Calculated properties

Q: What does r2SCAN give for cubic copper manganese tantalum selenide Cu<sub>6</sub>MnTaSe<sub>8</sub> (F-43m) (at 300 K)?
A: The cutoff frequency for 50% of the phonon heat transport in 100 nm grains is 37 cm⁻¹ and the cutoff frequency for 90% of the phonon heat transport in 100 nm grains is 61 cm⁻¹.

Task: estimate the r2SCAN+U result for triclinic lithium cobalt tungsten oxide Li<sub>2</sub>CoW<sub>2</sub>O<sub>8</sub> (P-1) (at 300 K).
Answer: cutoff frequency for 50% of the phonon heat transport in 100 nm grains 76 cm⁻¹ and cutoff frequency for 90% of the phonon heat transport in 100 nm grains 314 cm⁻¹

Q: What does r2SCAN give for monoclinic strontium indium fluoride Sr<sub>2</sub>InF<sub>7</sub> (P2<sub>1</sub>/c) (at 300 K)?
A: The cutoff frequency for 50% of the phonon heat transport in 100 nm grains is 52 cm⁻¹ and the cutoff frequency for 90% of the phonon heat transport in 100 nm grains is 173 cm⁻¹.

Q: What does r2SCAN give for Na2PdO3 (C2/m) (at 600 K)?
A: The cutoff frequency for 50% of the phonon heat transport in 100 nm grains is 104 cm⁻¹ and the cutoff frequency for 90% of the phonon heat transport in 100 nm grains is 247 cm⁻¹.

Q: What does r2SCAN give for monoclinic potassium lithium zinc oxide KLiZnO<sub>2</sub> (C2/m) (at 300 K)?
A: The cutoff frequency for 50% of the phonon heat transport in 100 nm grains is 86 cm⁻¹ and the cutoff frequency for 90% of the phonon heat transport in 100 nm grains is 224 cm⁻¹.

Task: estimate the r2SCAN+U result for rhombohedral Ni<sub>2</sub>GaSbO<sub>6</sub> (R3) (at 600 K).
Answer: cutoff frequency for 50% of the phonon heat transport in 100 nm grains 98 cm⁻¹ and cutoff frequency for 90% of the phonon heat transport in 100 nm grains 227 cm⁻¹

Task: estimate the r2SCAN result for wurtzite BP (P63mc) (at 600 K).
Answer: cutoff frequency for 50% of the phonon heat transport in 100 nm grains 266 cm⁻¹ and cutoff frequency for 90% of the phonon heat transport in 100 nm grains 391 cm⁻¹

Q: What does r2SCAN+U give for tetragonal bismuth iron oxide BiFeO<sub>4</sub> (I4<sub>1</sub>md) (at 600 K)?
A: The cutoff frequency for 50% of the phonon heat transport in 100 nm grains is 74 cm⁻¹ and the cutoff frequency for 90% of the phonon heat transport in 100 nm grains is 223 cm⁻¹.